compound	space group	system	theory	remark	result
Pd2Si	P-62m, No. 189	0.2 at% Si above stoichiometry	RPBE + dilute-defect thermodynamics	the same calculation in r2SCAN missed its lab check on diffusion in compounds; a lower path may exist; may depend on the cell's size; the crystal distorts easily, so it may depend on the cell	effective activation energy at 300 °C of diffusion by the divacancy, formation plus migration (in the basal plane) 2.99 eV
IrAl	Pm-3m, No. 221	0.2 at% Al above stoichiometry	PBEsol + dilute-defect thermodynamics	the same calculation in r2SCAN missed its lab check on diffusion in compounds; pairs of vacancies form at almost no cost in this crystal; a lower path may exist	effective activation energy at 300 °C of diffusion by the divacancy, formation plus migration 3.34 eV; effective activation energy at 300 °C of diffusion by the Al interstitial, formation plus migration 8.78 eV
Al2Ti	Cmmm, No. 65	0.2 at.% Al excess, a < b	PBEsol + dilute-defect thermodynamics	the same calculation in r2SCAN missed its lab check on diffusion in compounds; a lower path may exist	effective activation energy at 300 °C of diffusion by the divacancy, formation plus migration (along b) 4.14 eV; effective activation energy at 300 °C of diffusion by the Ti interstitial, formation plus migration (along b) 6.78 eV
OsSi	Pm-3m	0.2 at.% excess Os	r²SCAN + dilute-defect thermodynamics	this method missed its lab check on diffusion in compounds; a lower path may exist; uses lower magnetic states in which it wasn't relaxed	effective activation energy at 300 °C of diffusion by the divacancy, formation plus migration 4.71 eV; effective activation energy at 300 °C of diffusion by the Os interstitial, formation plus migration 8.86 eV